{"formula": "orthorhombic Ti₅Ni₆Al", "sg": "Immm, orthorhombic", "xc": "r²SCAN", "ρ [g/cm³]": 6.539, "⟨dNN⟩ [Å]": 2.489, "a [Å]": 4.155, "unit-cell parameter b [Å]": 5.792, "unit-cell edge length c [Å]": 13.05, "average first-shell bond length around the Ni site [Å]": 2.726}
{"formula": "trigonal VMo₂", "sg": "P-3m1, trigonal", "xc": "r²SCAN", "ρ [g/cm³]": 9.050, "⟨dNN⟩ [Å]": 2.672, "a [Å]": 4.361, "unit-cell edge length c [Å]": 2.705, "min. NN distance for Mo [Å]": 2.668}
{"formula": "trigonal Ga₂TeSe", "sg": "P-3m1, trigonal", "case": "P-3m1 ordered phase, 0% dissimilar pairs", "xc": "HSE06+D3", "ρ [g/cm³]": 5.166, "⟨dNN⟩ [Å]": 2.505}
{"formula": "trigonal AuNiAl₂", "sg": "P3m1, trigonal", "xc": "GGA-PBEsol", "ρ [g/cm³]": 8.772, "⟨dNN⟩ [Å]": 2.536, "a [Å]": 2.863, "unit-cell edge length c [Å]": 8.258, "average first-shell bond length around the Al site [Å]": 2.722}
{"formula": "orthorhombic Ta₃NbSi₂", "sg": "Cmcm, orthorhombic", "xc": "r²SCAN", "ρ [g/cm³]": 11.89, "⟨dNN⟩ [Å]": 2.601, "a [Å]": 5.070, "unit-cell parameter b [Å]": 8.732, "unit-cell edge length c [Å]": 8.727, "Ta-site bond length averaged over the 15 nearest neighbours [Å]": 3.021}
{"formula": "Cs2Zn2BiP", "sg": "P-6m2", "xc": "r²SCAN", "ρ [g/cm³]": 5.173, "⟨dNN⟩ [Å]": 2.985, "a [Å]": 4.449, "unit-cell edge length c [Å]": 11.92, "Bi-site bond length averaged over the 3 nearest neighbours [Å]": 2.568}
{"formula": "trigonal CaMgAu₂Si₂", "sg": "P-3m1, trigonal", "xc": "r²SCAN", "ρ [g/cm³]": 7.449, "⟨dNN⟩ [Å]": 2.666, "a [Å]": 4.300, "unit-cell edge length c [Å]": 7.161, "Au-site bond length averaged over the 7 nearest neighbours [Å]": 2.730}
{"formula": "trigonal Sn₂STe₃", "sg": "P-3m1, trigonal", "xc": "rev-vdW-DF2", "ρ [g/cm³]": 6.237, "⟨dNN⟩ [Å]": 2.906, "a [Å]": 8.415, "unit-cell edge length c [Å]": 5.663, "Sn-site bond length averaged over the 6 nearest neighbours [Å]": 2.959}
{"formula": "cubic MoMn₃Te₄", "sg": "P-43m, cubic", "xc": "GGA-PBEsol", "remark": "doubtful", "ρ [g/cm³]": 6.433, "⟨dNN⟩ [Å]": 2.602, "a [Å]": 5.839, "Mn-site bond length averaged over the 4 nearest neighbours [Å]": 2.589}
{"formula": "monoclinic Sn₂MgO₃", "sg": "P2₁/m, monoclinic", "xc": "r2SCAN+rVV10", "ρ [g/cm³]": 4.939, "⟨dNN⟩ [Å]": 2.077, "a [Å]": 6.026, "unit-cell parameter b [Å]": 3.922, "unit-cell edge length c [Å]": 8.876, "angle between the a and c axes of the conventional cell [degrees]": 96.82}
{"formula": "tetragonal BeCdSeTe", "sg": "P-4m2, tetragonal", "xc": "r²SCAN", "ρ [g/cm³]": 5.354, "⟨dNN⟩ [Å]": 2.461, "a [Å]": 4.103, "unit-cell edge length c [Å]": 12.09, "Be-site bond length averaged over the 4 nearest neighbours [Å]": 2.401}
{"formula": "tetragonal TiCr₂Ga₅", "sg": "I4/mmm, tetragonal", "xc": "r²SCAN", "remark": "not the ground state", "ρ [g/cm³]": 6.854, "⟨dNN⟩ [Å]": 2.644, "a [Å]": 3.926, "unit-cell edge length c [Å]": 15.73, "Cr-site bond length averaged over the 12 nearest neighbours [Å]": 2.744}
{"formula": "SnSb", "sg": "R3m", "xc": "r2SCAN+rVV10", "ρ [g/cm³]": 5.774, "⟨dNN⟩ [Å]": 2.839, "a [Å]": 4.352, "unit-cell edge length c [Å]": 25.30, "Sn-site bond length averaged over the 4 nearest neighbours [Å]": 2.840, "measured": "SnSb (phase not stated): density = 6.94 g/cm³"}
{"formula": "rhombohedral Pt₃AgSi₆", "sg": "R-3m, rhombohedral", "xc": "r²SCAN", "ρ [g/cm³]": 8.612, "⟨dNN⟩ [Å]": 2.477, "a [Å]": 3.997, "unit-cell edge length c [Å]": 36.03, "Ag-site bond length averaged over the 8 nearest neighbours [Å]": 2.813}
{"formula": "trigonal Nb₃Fe₈Zn", "sg": "P3m1, trigonal", "xc": "GGA-PBEsol", "remark": "not the ground state", "ρ [g/cm³]": 8.997, "⟨dNN⟩ [Å]": 2.438, "a [Å]": 4.677, "unit-cell edge length c [Å]": 7.706, "average first-shell bond length around the Fe site [Å]": 2.538}
{"formula": "tetragonal TeS₂", "sg": "P4₁2₁2, tetragonal", "xc": "HSE", "ρ [g/cm³]": 3.830, "⟨dNN⟩ [Å]": 2.364, "a [Å]": 6.115, "unit-cell edge length c [Å]": 8.893, "S-site bond length averaged over the 2 nearest neighbours [Å]": 2.516}
{"formula": "orthorhombic Na₂InGaTe₄", "sg": "Amm2, orthorhombic", "xc": "HSE", "ρ [g/cm³]": 4.243, "⟨dNN⟩ [Å]": 2.780}
{"formula": "orthorhombic WZrTe₄", "sg": "Cmm2, orthorhombic", "xc": "r2SCAN+rVV10", "ρ [g/cm³]": 7.625, "⟨dNN⟩ [Å]": 2.780, "a [Å]": 3.715, "unit-cell parameter b [Å]": 14.28, "unit-cell edge length c [Å]": 6.451, "Zr-site bond length averaged over the 6 nearest neighbours [Å]": 2.883}
{"formula": "orthorhombic PdSb", "sg": "Cmcm, orthorhombic", "xc": "GGA-PBEsol", "ρ [g/cm³]": 9.404, "⟨dNN⟩ [Å]": 2.739, "a [Å]": 4.095, "unit-cell parameter b [Å]": 7.061, "unit-cell edge length c [Å]": 5.575, "Sb-site bond length averaged over the 6 nearest neighbours [Å]": 2.740, "measured": "PdSb (sudburyite, P63/mmc): density = 9.41 g/cm³ (calculated from X-ray cell)"}
{"formula": "monoclinic CuS", "sg": "C2/c, monoclinic", "xc": "r²SCAN", "ρ [g/cm³]": 4.899, "⟨dNN⟩ [Å]": 2.248, "a [Å]": 5.571, "unit-cell parameter b [Å]": 4.116, "unit-cell edge length c [Å]": 5.862, "angle between the a and c axes of the conventional cell [degrees]": 105.4, "measured": "CuS (hexagonal, P63/mmc): density = 4.76 g/cm³ (298 K)"}
{"formula": "rhombohedral Al₇P₂As₃Bi₂", "sg": "R3m, rhombohedral", "xc": "r²SCAN", "ρ [g/cm³]": 4.332, "⟨dNN⟩ [Å]": 2.471, "a [Å]": 4.096, "unit-cell edge length c [Å]": 70.72, "Bi-site bond length averaged over the 4 nearest neighbours [Å]": 2.649}
{"formula": "orthorhombic Ru₅Ga₃", "sg": "Cmmm, orthorhombic", "xc": "r²SCAN", "ρ [g/cm³]": 10.79, "⟨dNN⟩ [Å]": 2.597, "a [Å]": 6.021, "unit-cell parameter b [Å]": 8.544, "unit-cell edge length c [Å]": 4.274, "average first-shell bond length around the Ru site [Å]": 2.738}
{"formula": "triclinic Fe₉Se₁₀", "sg": "P-1, triclinic", "xc": "r²SCAN", "ρ [g/cm³]": 5.171, "⟨dNN⟩ [Å]": 2.408, "a [Å]": 6.918, "unit-cell parameter b [Å]": 7.339, "unit-cell edge length c [Å]": 9.725, "average first-shell bond length around the Se site [Å]": 2.788}
{"formula": "trigonal Au₂Cu₇Sn₃", "sg": "P3m1, trigonal", "xc": "GGA-PBEsol", "ρ [g/cm³]": 10.41, "⟨dNN⟩ [Å]": 2.536, "a [Å]": 4.170, "unit-cell edge length c [Å]": 12.66, "Au-site bond length averaged over the 14 nearest neighbours [Å]": 3.039}
{"formula": "monoclinic Cd₆SSe₂Te₃", "sg": "Pm, monoclinic", "xc": "GGA-PBEsol", "ρ [g/cm³]": 5.671, "⟨dNN⟩ [Å]": 2.645, "a [Å]": 7.639, "unit-cell parameter b [Å]": 4.424, "unit-cell edge length c [Å]": 10.81, "angle between the a and c axes of the conventional cell [degrees]": 90.30}
{"formula": "tetragonal Y₃Ru₂Pb", "sg": "P4/mmm, tetragonal", "xc": "GGA-PBEsol", "ρ [g/cm³]": 8.547, "⟨dNN⟩ [Å]": 2.969, "a [Å]": 3.369, "unit-cell edge length c [Å]": 11.57, "Pb-site bond length averaged over the 14 nearest neighbours [Å]": 3.498}
{"formula": "CsGeF3", "sg": "R3c", "xc": "r²SCAN", "ρ [g/cm³]": 4.062, "⟨dNN⟩ [Å]": 2.107, "a [Å]": 6.970, "unit-cell edge length c [Å]": 15.30, "Ge-site bond length averaged over the 6 nearest neighbours [Å]": 2.435}
{"formula": "trigonal BaRhWO₆", "sg": "P312, trigonal", "xc": "r²SCAN", "ρ [g/cm³]": 6.307, "⟨dNN⟩ [Å]": 2.022, "a [Å]": 5.278, "unit-cell edge length c [Å]": 5.675, "W-site bond length averaged over the 6 nearest neighbours [Å]": 1.930}
{"formula": "AgInSe2", "sg": "Ama2", "xc": "r²SCAN", "ρ [g/cm³]": 5.605, "⟨dNN⟩ [Å]": 2.584, "a [Å]": 8.657, "unit-cell parameter b [Å]": 8.643, "unit-cell edge length c [Å]": 12.06, "In-site bond length averaged over the 4 nearest neighbours [Å]": 2.642, "measured": "AgInSe2 (chalcopyrite, I-42d): density = 5.81 g/cm³ (X-ray)"}
{"formula": "tetragonal La₂Li₃AlPb₄", "sg": "P-4m2, tetragonal", "xc": "r²SCAN", "ρ [g/cm³]": 7.814, "⟨dNN⟩ [Å]": 2.857, "a [Å]": 4.610, "unit-cell edge length c [Å]": 11.54, "average first-shell bond length around the Pb site [Å]": 2.778}
{"formula": "cubic BeO", "sg": "F-43m, cubic", "xc": "GGA-PBEsol", "ρ [g/cm³]": 3.019, "⟨dNN⟩ [Å]": 1.647, "a [Å]": 3.803, "min. NN distance for Be [Å]": 1.647, "measured": "BeO (P63mc): density = 3.02 g/cm³ (theoretical density)"}
{"formula": "monoclinic WSn₃S₇Te", "sg": "Pm, monoclinic", "xc": "r2SCAN+rVV10", "ρ [g/cm³]": 5.242, "⟨dNN⟩ [Å]": 2.527, "a [Å]": 6.437, "unit-cell parameter b [Å]": 3.575, "unit-cell edge length c [Å]": 12.48, "angle between the a and c axes of the conventional cell [degrees]": 100.2}